First-principles data

[AM05] Pd5AuIn3 (P63/mcm, hexagonal), Zn on the Pd site (14-fold site), 1/20 substitution (remark: doubtful: it includes the strain energy of another functional's geometry): substitution energy = 0.11 eV
[r2SCAN+rVV10] CdGeP2 chalcopyrite, Ti on the Cd site, 1/8 substitution: substitution energy = -0.31 eV
[r2SCAN] Bi2Si3O9 (P63/m), Se substituting for Bi, 1 in 4: substitution energy = 5.34 eV
[SevenNet-0 (machine-learned potential)] TaSi2 (P3212, trigonal), Ti on the Si site, 1/18 substitution: substitution energy = 0.04 eV
[PBEsol] Ga6AlSb7 (Cm, monoclinic), Ge on the Ga site (site 2 of 6), 1/18 substitution (remark: doubtful): substitution energy = 0.81 eV
[HSE06] Ta3Mo2 (I4/mmm, tetragonal), Pb on the Mo site, 1/10 substitution: substitution energy = 1.04 eV
[optB88-vdW] SrAl3Si (I4mm), Sb substituting for Si, 1 in 5 (remark: doubtful: it includes the strain energy of another functional's geometry): substitution energy = 0.22 eV
[HSE06] Rb2ScAgF6 (I4/mmm), Cl substituting for F, 1 in 18 (remark: doubtful: it includes the strain energy of another functional's geometry): substitution energy = 2.17 eV
[PBEsol] pyrochlore Ca2Nb2O7, Ba on the Nb site, 1/8 substitution: substitution energy = 7.59 eV
[r2SCAN+D3(BJ)] Ta2WMoSe8 (P-6m2, hexagonal), Sb on the Se site (site 2 of 4), 1/32 substitution: substitution energy = 2.25 eV
[MS1] Sb2S2Se (C2/m, monoclinic), P on the S site (3-fold site), 1/12 substitution (remark: doubtful: it includes the strain energy of another functional's geometry): substitution energy = 1.54 eV
[optB86b-vdW] KRhTe2 (P-3m1, trigonal), Ir on the Rh site, 1/9 substitution (remark: doubtful: it includes the strain energy of another functional's geometry): substitution energy = 0.40 eV
[PET-OMAD-S (machine-learned potential)] Ba2Au3SnSb4 (C222, orthorhombic), Sr on the Ba site, 1/6 substitution: substitution energy = 0.37 eV
[r2SCAN+SOC] TiPt8 (I4/mmm, tetragonal), Lu on the Pt site (next to 10 Pt and 2 Ti), 1/24 substitution (remark: doubtful: it includes the strain energy of another functional's geometry): substitution energy = -2.66 eV
[PET-OMat-S+D3(BJ) (machine-learned potential)] Ga3AlP3Sb (P3m1), Ni substituting for Al (next to 3 P and 1 Sb), 1 in 6: substitution energy = 1.48 eV
[PET-OMAD-S (machine-learned potential)] MgZrRh (P4/nmm, tetragonal), In on the Mg site, 1/18 substitution: substitution energy = -0.14 eV